First-principles data

Formula & Case & Functional & Remark & Log10 of the reaction probability per collision from the gas (300 °C, if the layer doesn't block it) \\
\hline
surface reaction MoOCl$_{3}$_ads → MoCl$_{3}$_ads + O_ads on Mo(110) with 3.6 × 10¹⁴ cm⁻² of preadsorbed C$_{2}$H$_{5}$ & 1.12 nm² surface supercell & harmonic transition-state theory on optB88-vdW//rev-vdW-DF2 & the same calculation in rev-vdW-DF2 missed its lab check on clean surfaces' barriers; the layer rearranges into a higher form than its reference, and a lower one may exist; only an estimate, as no saddle converged; may be too fast, as any rise to the separated fragments isn't counted & 0.0 \\
surface reaction Ir(CH$_{2}$CHCH$_{2}$)$_{3}$_ads → Ir(CH$_{2}$CHCH$_{2}$)$_{2}$(CH$_{2}$CCH$_{2}$)_ads + H_ads on Ir(111) with 5.6 × 10¹⁴ cm⁻² of preadsorbed CO & 1.61 nm² surface supercell & harmonic transition-state theory on optB88-vdW//rev-vdW-DF2 & the same calculation in rev-vdW-DF2 missed its lab check on clean surfaces' barriers; the barrier may be too low, as DFT didn't follow the whole path; any barrier to entering the layer is left out; may be too fast, as any rise to the separated fragments isn't counted & 0.0 \\
reaction Rh(EtCp)(cod)* → Rh(cod)* + (EtCp)* on Rh(211) precovered with 7.9 NH per nm² & 1.78 nm² cell, cod: 1,5-cyclooctadiene & harmonic transition-state theory on rev-vdW-DF2 & this method missed its lab check on clean surfaces' barriers; any barrier to entering the layer is left out; only an estimate, as no saddle converged; may be too fast, as any rise to the separated fragments isn't counted & -7.2 \\
Ru(CH$_{2}$CHCHCH$_{2}$)(CO)$_{3}$* → Ru(CH$_{2}$CHCHCH)(CO)$_{3}$* + H* on Ru(0001) precovered with 10.1 H/nm² & 1.59 nm² surface supercell & harmonic transition-state theory on optB88-vdW//rev-vdW-DF2 & the same calculation in rev-vdW-DF2 missed its lab check on clean surfaces' barriers; the search may have missed a lower arrangement of the layer; may be too fast, as any rise to the separated fragments isn't counted & 0.0 \\